Crystal  Symmetry  System  Functional  Remark  Result
SrPbCl4  P4/mmm  -  DFT (PBEsol)  -  lowest optical phonon at the zone centre (negative if imaginary) 46.69 cm⁻¹; mean electronic relative permittivity 3.857; long-wavelength refractive index (mean over directions) 1.964
AtCl3  Cmc21  -  rVV10  -  lattice constant a 6.519 Å; lattice constant b 9.489 Å; lattice constant c 7.964 Å; density 4.265 g/cm³; mean distance to the nearest neighbour 2.587 Å
LaRuBiO6  P312  -  hybrid DFT (HSE06)  -  net moment 0.22 μB per atom
NaLi3Be2Te2S2  Cm  -  optB88-vdW  doubtful: it includes the strain energy of another functional's geometry  energy of mixing from NaLi3Be2S4 and NaLi3Be2Te4 in the Cm structure 19.64 meV/atom
Fe2Co  Cmmm  -  WC  -  density of states within about 0.2 eV of the Fermi level 0.400 states/eV per atom; spin polarisation near the Fermi level -15.14 %; largest spin moment on one atom 2.672 μB
NiSi2  Fm-3m  +1% uniaxial strain parallel to [110]  optB88-vdW  without LO-TO splitting  top optical phonon 306 cm⁻¹
Na2CaCl4  C2/m  -  DFT (PBEsol)  -  volume 25.4 Å³ per atom
As3P  P-1  -  DFT-LDA  -  volume 20.2 Å³ per atom